formula & system & method & result \\
\hline
monoclinic (P21/c) ZrO2 with Ce on 12.5% of the cation sites & clamped to the polar phase's (111) plane at +2% biaxial strain, in its own lowest orientation, one quasi-random Zr28Ce4O64 cell & r²SCAN+rVV10 & mean Ce charge state from Bader partitioning, positive for electron loss 2.40 e; mean Zr charge state from Bader partitioning, positive for electron loss 2.68 e; mean O charge state from Bader partitioning, positive for electron loss -1.32 e \\
polar orthorhombic (Pca21) ZrO2 with Ce on 6.25% of the cation sites, with the dopants filling adjacent cation planes in turn, normal to the polar phase's c axis & stress-free, Zr30Ce2O64 cell & r²SCAN+rVV10 & mean Ce charge state from Bader partitioning, positive for electron loss 2.41 e; mean Zr charge state from Bader partitioning, positive for electron loss 2.69 e; mean O charge state from Bader partitioning, positive for electron loss -1.34 e \\
antipolar orthorhombic Pbca Hf$_{0.5}$Zr$_{0.5}$O$_2$ with a cerium cation fraction of 18.8% & stress-free, one quasi-random Hf13Zr13Ce6O64 cell & r²SCAN+rVV10 & mean Ce charge state from Bader partitioning, positive for electron loss 2.41 e; mean Hf charge state from Bader partitioning, positive for electron loss 2.73 e; mean Zr charge state from Bader partitioning, positive for electron loss 2.69 e; mean O charge state from Bader partitioning, positive for electron loss -1.33 e \\